Calculated properties

Task: estimate the r2SCAN+rVV10//rev-vdW-DF2 result for CH3F adsorbed on Si-terminated tetragonal WSi2(112) (remark: the same calculation in rev-vdW-DF2 missed its lab check on binding energies).
Answer: Gibbs adsorption energy within the harmonic approximation at 200 °C and 10 Pa 0.74 eV, Gibbs adsorption energy within the harmonic approximation at 300 °C and 10 Pa 0.92 eV and Gibbs adsorption energy within the harmonic approximation at 400 °C and 10 Pa 1.10 eV

Task: estimate the RPBE//rev-vdW-DF2 result for SiH2I2(ads) → SiH2I(ads) + I(ads) on Si-terminated Mo3Si(110) (remark: not checked against measurements).
Answer: reaction energy for separately adsorbed reactants and products -0.06 eV

Task: estimate the HSE06 ΔSCF on r2SCAN+rVV10 geometries result for a C atom (in C9H17N2Zr; bonded to H, 2 C and Zr; one of 5 alike) of the adsorbed product of the step N-H* + ZrCp(NMe2)3 → N-Zr(C5H5)(NMe2)2* + HNMe2 on β-Si3N4(0001) termination carrying 6.0 NH2 + 6.0 NH per nm² (coverage 0.67 per nm²) (remark: not checked against measurements; the product may have lower forms).
Answer: core-level C 1s binding-energy shift (relative to C bonded to H, 2 C and Zr in gaseous ZrCp(NMe2)3) -0.89 eV

Task: estimate the PW6B95-D3(BJ)//ωB97X-D3(BJ) result for the gas-phase reaction Hf(CH3O)3Cp + Si(O)(OSiH3)2 → Hf(OSi(OCH3)(OSiH3)2)(CH3O)2Cp (second reactant: a molecular model of a silanone, which is an Si=O; surface modeled: silica) (remark: not checked against measurements).
Answer: enthalpy of reaction at 298 K -340.1 kJ/mol

Q: What does HSE give for the point defect P_{Ga} in zinc-blende gallium arsenide (charge +1, spin 1/2, about C3v symmetry, nucleus: As with 4 Ga at 2.45 Å, 7.99 Å from the atom with the most spin, mean of 6 alike)?
A: The spin density integrated over the atom's Voronoi cell is 0.003 electrons and the l = 0 projected spin population in the atom's PAW sphere is 0.001 electrons.

Q: What does scalar-relativistic CCSD(T) give for an isolated pair of neutral Rb and Pd atoms (lowest electronic state found, head-on collision, by centre-of-mass energy) (remark: not checked against measurements)?
A: The distance of closest approach at 1 eV is 1.961 Å, the distance of closest approach at 3 eV is 1.831 Å, the distance of closest approach at 10 eV is 1.626 Å, the distance of closest approach at 30 eV is 1.401 Å, the distance of closest approach at 100 eV is 1.138 Å and the distance of closest approach at 300 eV is 0.909 Å.

Q: What does CCSD(T)//ωB97X-D3(BJ) give for gaseous Be(OH) (name: hydroxoberyllium) (remark: not checked against measurements)?
A: The vertical ionization energy is 8.38 eV, the ionization energy (adiabatic) is 8.20 eV, the vertical electron affinity (VEA) is 0.77 eV, the adiabatic EA is 0.85 eV and the E(neutral) − E(anion) at the anion's equilibrium geometry is 0.94 eV.

Q: What does scalar-relativistic ωB97M-V give for an isolated pair of neutral Na and Br atoms (lowest electronic state found, classical scattering by the repulsive part of the potential, by centre-of-mass energy) (remark: not checked against measurements)?
A: The momentum-transport cross section for collisions at 100 eV is 3.10 Å², the momentum-transport cross section for collisions at 300 eV is 1.78 Å², the momentum-transport cross section for collisions at 1000 eV is 0.881 Å² and the momentum-transport cross section for collisions at 3000 eV is 0.399 Å².

Task: estimate the r2SCAN+rVV10 result for a freestanding HfO2 membrane with (100) faces and 8 cation layers, derived from the tetragonal P42/nmc polymorph (indexed on a 3.6 × 3.6 × 5.2 Å cell, with 3 × (O replaced by 2 F) on each face per 37 Å² cell) (remark: not checked against measurements; it may have no barrier to the lower form; only metastable).
Answer: size of the in-plane polar shift between the cation and anion sublattices in the middle of the film 0.066 Å and absolute value of the out-of-plane polar displacement u_OOP (cations relative to anions, slab centre) 0.025 Å

Task: estimate the ωB97M-V//ωB97X-D3(BJ) result for the gas-phase dissociation TaCl4(NHMe)⁻ → TaCl3(NHMe)⁻ + Cl (remark: not checked against measurements; a ground state's spin is unsure; spin-contaminated).
Answer: ΔE_diss(0 K) 4.71 eV

Q: What does GGA-PBEsol give for Mg5Hg3 (space group P63/mcm) (r2SCAN structure)?
A: The ballistic-limit conductance per cross-sectional area, current crossing the (0001) plane is 0.495 ×10¹⁵ S/m², the ballistic-limit conductance per cross-sectional area, current crossing the (10-10) plane is 0.447 ×10¹⁵ S/m², the ballistic-limit conductance per cross-sectional area, current crossing the (11-20) plane is 0.448 ×10¹⁵ S/m² and the ballistic-limit conductance per cross-sectional area, current crossing the (10-11) plane is 0.487 ×10¹⁵ S/m².

Task: estimate the r2SCAN+rVV10//rev-vdW-DF2 result for N2H4* → 2 NH2* on Cl-precovered Rh(111) (6.0 Cl/nm²) (1.01 nm² cell) (remark: the same calculation in rev-vdW-DF2 missed its lab check on clean surfaces' barriers; the barrier may be too low, as DFT didn't follow the whole path; the slab's lower magnetic state isn't used).
Answer: Ea from the adsorbed reactant 0.95 eV, reverse reaction barrier with respect to separately adsorbed products 1.59 eV and ΔETS relative to the clean surface (gas-phase reference for both) 0.21 eV

Task: estimate the ωB97X-D3(BJ) result for gaseous MoO(N(CH3)2)Cl2.
Answer: permanent electric dipole moment (μ) 5.74 D

Q: What does HSE give for the (B_{Ge}–V_{Si}) defect complex in zinc-blende GeSi (an ordered alloy, net spin 0 μB at charge +1 and 1 μB at charge 0) (remark: the carrier changes its orbital on the way; from an extrapolated curve; such barriers missed their lab check, and real ones can be far lower)?
A: The classical electron capture barrier at charge +1 from the configuration coordinate diagram is 1.71 eV.

Task: estimate the r2SCAN molecular dynamics result for the recoil ejection of CuCl from the surface of clean Cu(111) + 1.5 Cl/nm² (kick along the outward normal to the group CuCl as a whole with ligands that it shared with its neighbours, which has 9 Cu-Cu and 2 Cl-Cu bonds to the surface and whose Cu lies 1.84 Å below the highest atom, 0.66 nm² cell at 0 K, one trajectory after a recoil of 4.85 eV).
Answer: surface-normal KE of CuCl at 16.97 fs 4.27 eV, surface-normal KE of CuCl at 35.24 fs 3.47 eV, surface-normal KE of CuCl at 57.7 fs 2.60 eV, surface-normal KE of CuCl at 81.33 fs 1.84 eV, surface-normal KE of CuCl at 110.09 fs 1.16 eV and surface-normal KE of CuCl at 150.28 fs 0.64 eV

Q: What does rev-vdW-DF2//r2SCAN+rVV10 give for the reaction Ru(tmm)(CO)3 → C7H5O3Ru* + H* (by C-H scission; Ru(tmm)(CO)3 = tricarbonyl(trimethylenemethane)ruthenium) at a full inhibitor layer of (dimethylamino)trimethylsilane (bound by SiMe3(NMe2) → SiC5H14N* + ½ H2; 2.0 per nm²) on pristine Mo(110) (1.54 nm² cell) (remark: not checked against measurements)?
A: The adsorbed-product state energy with respect to the isolated reactants is -1.15 eV.

Task: estimate the r²SCAN result for an O atom (neighbours Ga at 1.85 Å (which has 4 O), Zn at 2.04 Å (5 O), In at 2.22 Å (5 O), Zn at 2.37 Å (5 O); 3.62 Å from the defect) at an O vacancy holding one H (charge -1; as H on metal; the missing O was bonded to 3 In and 1 Zn; nearest metals Zn at 1.7 Å, In at 2.0 Å, In at 2.3 Å, In at 2.3 Å and Zn at 3.0 Å) in amorphous InGaZnO4 (a-InGaZnO4) (remark: not checked against measurements; a learned potential made the glass; it may ionize in a larger cell; metals trap two of the electrons, and in HSE06 such forms are almost never as stable as charge +1; without the cell's charged background, about 0.2 eV higher per unit of positive charge; with the core hole its sign may differ).
Answer: O 1s binding energy shift in the initial-state approximation, relative to the O mean in the pristine film -0.29 eV and initial-state O 1s core-level binding energy shift relative to the same atom in the defect-free structure -0.24 eV

Task: estimate the r2SCAN+rVV10 result for HfO2 with the monoclinic P21/c structure and 12.5% cationic substitution by Ti (clamped to the polar phase's (111) plane at +2% biaxial strain, in its own lowest orientation, one quasi-random Hf28Ti4O64 cell).
Answer: Q_Bader(Ti), mean 2.35 e, Q_Bader(Hf), mean 2.72 e and Q_Bader(O), mean -1.34 e

Task: estimate the B3LYP-D4/C-PCM result for the transition state in the aqueous cleavage of the Ge-H bond of GeH(GeH3)2-H (a cluster model of germanium) by water (3 further explicit waters, in pure water, direct path with no adduct; at this point: Ge-O forms, Ge-H breaks and 4 H transfers).
Answer: Ge-H bond distance (bond to the leaving group) 1.798 Å, magnitude of the imaginary wavenumber 278 cm^-1, forming Ge–O bond distance 2.099 Å and forming bond–leaving group bond angle 172 deg

Task: estimate the r2SCAN on r2SCAN+rVV10 geometries result for a surface Ir atom (bonded to H and 9 Ir, and to Si of the adsorbate; 1.1 Å below the adsorbate-free surface's top heavy atom; one of 2 alike) beside reacted SiH3 (split into Si (on Ir and O), OH (with O from the slab, with no bond to the surface) and 2 × H (on Ir)) on (2×2)-O_fcc/Ir(111) at θ_O = 0.25 (coverage 0.98 per nm²) (remark: other products may be lower).
Answer: ground-state Bader charge of Ir -0.40 e, Bader charge of Ir with the core hole (hole charge included) -0.52 e and peak-to-peak variation of the initial-state iridium 4f7/2 shift among like atoms 0.19 eV

Q: What does HSE give for hydrogen interstitial defect in amorphous In-Ga-Zn oxide of metal composition In:Ga:Zn = 4:1:1 (174-atom sample no. 7, Fermi level at the conduction band minimum, against ½H2) (remark: a learned potential made the glass; the activation energy is too high, to judge by measurements; corrected for the glass's own relaxation)?
A: The formation plus migration energy for long-range diffusion, from the lowest-energy site, charge state +1 is -0.12 eV.

Task: estimate the PBE0-D3(BJ) on r2SCAN+rVV10 geometries result for the reaction Y-O + HF → Y-F + H-O of one molecule with one Y-O bond in non-crystalline Y2O3 (at one 2.25 Å bond picked as typical, with the attacked Y bonded to 6 O, and the leaving O to 4 Y at angles of 97°, 100° and 149° to the bond) (remark: the same calculation in r2SCAN+rVV10 missed its lab check on reaction energies; a learned potential made the glass; other bonds change too; the search is unsure in glasses with a metal; the molecule falls apart with no barrier; the attacked bond doesn't fully break).
Answer: reaction energy ΔE referenced to the isolated molecule and the bare glass, negative if favorable -0.71 eV

Q: What does transition-state theory on optB88-vdW//r2SCAN+rVV10 give for the reaction MoOCl4 → MoCl4* + O* on O-precovered Ru(0001) (θ = 0.25 ML, hcp hollows, 2×2 structure) (1.01 nm² cell, gas at 10 Pa) (remark: r2SCAN+rVV10 missed its lab check on sticking probabilities; a higher saddle may lie on the way; the product can fall back, so it assumes a further step that takes 1 s; with estimated vibrations)?
A: The log10 of the net rate per site in s⁻¹ at 150 °C, for this reaction in the absence of competing ones is -3.4, the log10 of the net rate per site in s⁻¹ at 250 °C, for this reaction in the absence of competing ones is -2.6, the log10 of the net rate per site in s⁻¹ at 350 °C, for this reaction in the absence of competing ones is -2.0 and the log10 of the net rate per site in s⁻¹ at 450 °C, for this reaction in the absence of competing ones is -1.7.

Q: What does GGA-PBEsol give for Mo_1 on monolayer WSe2 (unreacted with the surface) (remark: the same calculation in r2SCAN+rVV10 missed its lab check)?
A: The Eb = E_slab + E_atom − E_slab+atom is 0.96 eV.

Task: estimate the B3LYP-D4/C-PCM result for the third intermediate in the aqueous cleavage of the Si-N bond of Si(NH2)3-NHSi(CH3)3 (a cluster model of SiCN) by H3PO4 (3 further explicit waters, etchant at 1 mol/L, associative path; at this point: adduct).
Answer: Si-N bond distance (bond to the leaving group) 1.840 Å, Si–O bond distance (new bond) 1.643 Å and angle between the newly bound group and the leaving group at the reaction center 109 deg

Task: estimate the LAK + defect scattering theory result for the point defect V_{Pt} in AlPt (space group P213) (remark: not checked against measurements; only the initial slope, as a whole at.% may add far less; spin-orbit coupling would change it).
Answer: residual resistivity per atomic percent in the dilute limit 42.4 μΩ cm per at.%

Task: estimate the DFT-LDA result for vacancy-compensated Sc-doped Hf0.5Zr0.5O2 (monoclinic, P21/c) with 6.25% Sc on cation sites and 1.56% vacancies on O sites (clamped to the polar phase's (001) plane at +1% biaxial strain, in its own lowest orientation, one quasi-random Hf15Zr15Sc2O63 cell) (remark: not checked against measurements).
Answer: energy above the polar Pca2_1 film -43.5 meV per formula unit

Q: What does ωB97M-V with measured sublimation enthalpies and rev-vdW-DF2's formation energy of the solid give for the reaction Rh(Me-amd)(CO)2(g) + [Al(CH3)2Cl]2(g) + 2 H2(g) → RhAl(s) + Al(Me-amd)Cl2(g) + 2 CO(g) + 4 CH4(g) (Me-amd: N,N'-dimethylacetamidinate) (remark: this method missed its lab check)?
A: The change in enthalpy on reaction, ΔH, at 298 K is -4.68 eV.

Q: What does r2SCAN on r2SCAN+rVV10 geometries give for a surface Al atom (bonded to 2 F and O, and to 2 F of the adsorbate; 0.9 Å below the adsorbate-free surface's top heavy atom) beside reacted NF3 (split into NO (with O from the slab, with no bond to the surface) and 3 × F (on Al)) on a-Al2O3 with F coverage of 7.2 nm⁻² (coverage 0.90 per nm²) (remark: one small patch, and a learned potential made the glass; the surface is metastable, as it has a lower form; other products may be lower)?
A: The ground-state Bader charge of Al is 2.53 e and the Bader charge of Al with the core hole (hole charge included) is 3.05 e.

Q: What does RPBE//rev-vdW-DF2 give for the reaction TaF2* + H* → TaF* + HF* on Si-terminated TaSi2(10-12) (remark: this method puts whole depositions too far uphill)?
A: The reaction energy for separately adsorbed reactants and products is 0.99 eV.

Q: What does GGA-PBEsol give for wurtzite AlN doped with 33.3% Dy on the cation sites (stress-free, one quasi-random Al32Dy16N48 cell)?
A: The static k value perpendicular to the c-axis at fixed strain is 10.79 and the c-axis static dielectric constant, strain-clamped is 14.01.

Q: What does ωB97M-V/SMD//B3LYP-D4 give for H3O⁺-assisted cleavage of the Si–O bond by H3PO4 in water for the Si(OH)3-OSi(OH)3 cluster model of SiO2 (3 further explicit waters, etchant at 1 mol/L, its parts already together, associative path) (remark: this method missed its lab check)?
A: The effective activation Gibbs energy at 25 °C (maximum rise above the lowest preceding minimum, reactants included) is 65.2 kJ/mol and the log10 k (Eyring, per bond, k in s⁻¹, 25 °C, 1 M preassociated etchant) is 1.4.